SrRh4P3 (P4/mmm), Se substituting for P (4-fold site), 1 in 12 by DFT-PBEsol → DOS near EF (about ±0.4 eV) 0.392 states/eV per atom
PbSi2C3 (P3m1), neutral Si vacancy (site 1 of 4), 36-atom cell, from the pure elements by DFT-PBEsol → formation enthalpy 2.37 eV
tetragonal Mg5La4Y(101) slab (P4/mmm, no. 123), 11.4 Å film by BLYP → calculated energy gap 0.00 eV
cubic Pu4As3P (Pm-3m, no. 221), Zn dopant on a P site, 1 in 4 by SevenNet-l3i5 (machine-learned potential) → substitution energy 2.52 eV
orthorhombic La3In5 (Cmcm, no. 63), Ge dopant on an In site (site 3 of 3), 1 in 20 by DFT-PBEsol → DOS near EF (about ±0.4 eV) 0.714 states/eV per atom
orthorhombic TaSn2(100) slab (Fddd, no. 70), 4.2 Å film by PET-MAD-S 1.6 (machine-learned potential) → E_surf 1.35 J m-2
orthorhombic CrIrCo2(001) slab (Cmcm, no. 63), 8.0 Å film by DFT-PBEsol (remark: doubtful) → magnetic moment 0.27 Bohr magnetons per atom
trigonal CaRh2O6 (P-31m, no. 162), neutral vacancy on the Rh sublattice, 27-atom cell by PBEsol+DMFT → max. long-lived d moment (PM state) 0.631 Bohr magnetons, highest instantaneous on-site magnetic moment of the d electrons 1.631 Bohr magnetons
trigonal La2PbCl2 (P-3m1, no. 164), neutral vacancy on the Pb sublattice, 30-atom cell by r2SCAN+D3(BJ) (remark: doubtful) → total spin moment ms of the cell 0.221 Bohr magnetons, largest atomic spin magnetic moment 0.017 Bohr magnetons
Hf2NbGe (P4/mmm), (110) surface, 7.4 Å film by DFT-r2SCAN → E_vac − EF 4.34 eV
HfTi4Al2C3 (R3m), Nb substituting for Hf, 1 in 4 by DFT-r2SCAN → substitution energy 0.02 eV
orthorhombic La4Pt3Au (Pmm2, no. 25), neutral vacancy on the La sublattice (next to 2 Au and 5 Pt), 32-atom cell, from the pure elements by r2SCAN+SOC (remark: doubtful: it includes the strain energy of another functional's geometry) → formation enthalpy 3.40 eV